Q: What does PBEsol give for the (010) facet of Sr2Ni2As2N (#12) (thickness t = 9.9 Å)?
A: The density of states within about 0.2 eV of the Fermi energy is 0.607 states/eV per atom.

Task: estimate the PBEsol result for the (110) facet of AgCu6 (#71) (thickness t = 10.5 Å).
Answer: density of states within about 0.2 eV of the Fermi energy 0.329 states/eV per atom

Q: What does vdW-DF-cx give for the (001) surface of CaLa2Zn (Immm) (12.3 Å film)?
A: The density of states within about 0.2 eV of the Fermi energy is 1.380 states/eV per atom.

Task: estimate the BEEF-vdW result for Ti3TaRu4 (P4/mmm).
Answer: density of states within about 0.2 eV of the Fermi energy 0.476 states/eV per atom